Computed values

Calculations on an oxygen interstitial defect paired with an oxygen interstitial defect in 4H-SiC [P6_3mc] (4H polytype, charge +1, spin 1/2, about Cs symmetry, nucleus: O with 1 C at 1.39 Å and 2 Si at 1.70 to 1.71 Å, part of the defect, 1.39 Å from the atom with the most spin) with DD-PBE0 on HSE06 geometries (remark: this charge is never the stable one) yield a Fermi contact hyperfine coupling a_iso of ¹⁷O of -15.5 MHz, a uniaxial hyperfine constant b of the oxygen-17 nucleus (A∥ = a + 2b) of -5.96 MHz, a ¹⁷O CQ of 9.31 MHz and a spin density integrated over the atom's Voronoi cell of 0.038 electrons. Calculations on HNMe2 adsorbed on Si(100)-(2×1), with one NH2 and one H on each dimer, and every NH2 on the same side of the row (coverage 0.85 per nm², intact) with r²SCAN+rVV10 yield a smallest H-acceptor separation among surface-donated N-H···N hydrogen bonds of 1.97 Å. Calculations on the [011]-oriented step edge on the (100) face of cubic Ir [Fm-3m] (unreconstructed, one layer high, from the vicinal (7 -1 1) surface with terraces 9.5 Å wide, mean over the Ir atoms with 8 neighbours within 3.25 Å) with PBEsol yield an outward relaxation perpendicular to the vicinal surface relative to the bulk-terminated position of -0.11 Å, an average bond length change relative to bulk of -1.6 % and a centroid of the occupied d-projected DOS with respect to EF of -2.98 eV. With r²SCAN ΔSCF, we obtain for an O atom (neighbours Ga at 1.81 Å (which has 4 O), In at 2.04 Å (4 O), Zn at 2.40 Å (5 O); 3.43 Å from the defect) at an O vacancy (charge 0; the missing O was bonded to 1 In and 2 Zn; nearest metals In at 2.0 Å, Zn at 2.2 Å, Zn at 2.6 Å, Ga at 3.1 Å and Ga at 3.3 Å) in a-InGaZnO4 at a low density of 4.75 g/cm³ (remark: not checked against measurements; a learned potential made the glass; includes a lasting rearrangement of the glass) an O 1s BE shift vs. mean O BE of the defect-free film of -0.80 eV. With r²SCAN+rVV10 on rev-vdW-DF2 geometries, we obtain for an ordered monolayer of the carboxylic acid C9H18O2 (R-COOH → RCOO* + ½ H2, R = octyl) on bare Co(0001) (3.81 molecules per nm², 1 per cell) (remark: this kind of calculation missed its lab check; such changes were mostly too negative) a work function difference (coated minus uncoated) of -1.48 eV. Calculations on iron at the gallium position in ZB GaAs (neutral, 5 unpaired electrons, 1e20 defects/cm³) with HSE06 (partly with r²SCAN force constants) + T-matrix and Boltzmann transport (remark: the same calculation in r2SCAN missed its lab check; leaves out scattering by the defect's spin or reorientation; the change in the bonds probably reaches beyond the atoms calculated) yield a loss of lattice thermal conductivity (LTC) at room temperature of 19 % and an added lattice thermal resistivity Δ(1/κL) at room temperature of 5.0 m K/kW. With r²SCAN, we obtain for an O atom (neighbours Ga at 2.00 Å (which has 5 O), Zn at 2.15 Å (5 O), In at 2.16 Å (4 O), In at 2.44 Å (6 O); 3.36 Å from the defect) at an O vacancy (charge +1; the missing O was bonded to 3 In and 1 Zn; nearest metals In at 2.0 Å, Zn at 2.1 Å, In at 2.2 Å, In at 2.6 Å and Zn at 3.6 Å) in amorphous mixed oxide of indium, gallium and zinc in the atomic proportions 2:1:2 (remark: not checked against measurements; a learned potential made the glass; this form is never the stable one in HSE06) an A_iso(¹⁷O) of -30.8 MHz, an oxygen-17 principal hyperfine parameter A of smallest magnitude of -22.1 MHz, a ¹⁷O hyperfine principal value (intermediate in magnitude) of -22.3 MHz and a principal value of A(¹⁷O) with the largest magnitude of -47.9 MHz. Calculations on Ni(acac)2 adsorbed on Ni/Si-terminated NiSi(111) precovered with 2.6 H per nm² (1.54 nm² cell, acac: acetylacetonate) with r²SCAN+rVV10//rev-vdW-DF2 (remark: the same calculation in rev-vdW-DF2 missed its lab check on clean surfaces; it binds differently on the clean surface) yield a ΔΔE_ads vs. clean surface (positive = weaker binding) of 0.33 eV. With r²SCAN+rVV10, we obtain for the reaction [C2H3O2]* + Mo(MeCp)(CO)2(NO) → [C2H3O2]Mo(MeCp)(CO)(NO)* + CO (Mo(MeCp)(CO)2(NO) = dicarbonyl(methylcyclopentadienyl)(nitrosyl)molybdenum) at a full inhibitor layer of acetic acid (bound by AcOH + NH2* → C2H3O2* + NH3; 4.3 per nm²) on non-crystalline Si3N4 with 4.3 surface NH2 and 4.3 surface NH per square nanometer (1.16 nm² cell) (remark: not checked against measurements; an unconfirmed saddle; its edge-sharing tetrahedra may be unusually reactive; one patch of a glass that a learned potential made; the slab has a lower form) an ETS relative to the separated reactants of 1.10 eV and an activation energy Ea referenced to the adsorbed state of 1.99 eV. With r²SCAN+rVV10//rev-vdW-DF2, we obtain for SiH2N(C(CH3)(NCH3))(CH3)(a) fragmentation to SiHN(C(CH3)(NCH3))(CH3)(a) + H(a) on (111)-oriented CoSi2 with a terminating layer of Si (remark: the same calculation in rev-vdW-DF2 missed its lab check) a transition-state energy relative to the adsorbed reactant of 0.59 eV. With ωB97X-D3(BJ), we obtain for MoOCl3 + SiH2I2 → MoOCl2I + SiH2ClI (gas-phase ligand exchange) an internuclear separation of the reacting Mo–Cl bond in the first reactant of 2.24 Å, a Mayer's bond order for the reacting molybdenum-chlorine bond in the first-listed reactant of 1.09, an atomic charge of Mo in the first reactant from Hirshfeld population analysis of 0.76 e, a Si–I interatomic distance for the bond undergoing reaction in the second reactant of 2.41 Å, a MBO of the reacting Si–I bond in reactant 2 of 1.18 and a q(Si) (Hirshfeld, second reactant) of 0.24 e. Calculations on one additional C atom incorporated in an amorphous Ti42Si8N50 matrix (mean over cells, without zero-point energy) with RPBE on rescaled r²SCAN geometries (remark: not checked against measurements; the glass itself settled at a saddle, which makes this unsure; a site's energy may be too low, if the glass itself settled; for H in metallic glasses such barriers are mostly above the measured ones; a learned potential made the glass) yield an Ea,diff of 3.25 eV. With vdW-DF2, we obtain for H2O adsorbed on bare Al(111) (coverage 0.91 per nm², intact) (remark: the same calculation in r2SCAN+rVV10 missed its lab check) an adsorption energy E_ads (negative = exothermic) of -0.22 eV. With r²SCAN, we obtain for V-doped monoclinic Hf0.5Zr0.5O2 (P21/c) with 12.5% of cation sites doped and charge-compensating cation vacancies on 3.12% of cation sites (stress-free, one quasi-random Zr14Hf13V4O64 cell) (remark: not checked against measurements) a theoretical electronic band gap (counting any defect levels) of 2.43 eV. With ωB97X-D3(BJ), we obtain for gaseous ZnMe(CF3) (name: methyl(trifluoromethyl)zinc) a distance from the Zn centre to the nearest ligand C atom of 1.930 Å, a max. central atom-ligand distance d(Zn-C) of 1.996 Å and an angle subtended at Zn by two C atoms of 180 deg. Calculations on the reaction Ru(tmm)(CO)3 → C7H5O3Ru* + H* (by C-H scission; Ru(tmm)(CO)3 = tricarbonyl(trimethylenemethane)ruthenium) at a full inhibitor layer of 3-hexyne (bound by hexyne → C6H9* + ½ H2; 3.3 per nm²) on bare (110) face of molybdenum (1.54 nm² cell, gas at 10 Pa) with transition-state theory on optB88-vdW//r²SCAN+rVV10 (remark: not checked against measurements; assumes that the H is carried off; with estimated vibrations) yield a log10 of the net turnover frequency in s⁻¹ at 150 °C, neglecting competing reactions of -24.6, a log10 of the net turnover frequency in s⁻¹ at 250 °C, neglecting competing reactions of -20.5 and a log10 of the net turnover frequency in s⁻¹ at 350 °C, neglecting competing reactions of -17.6.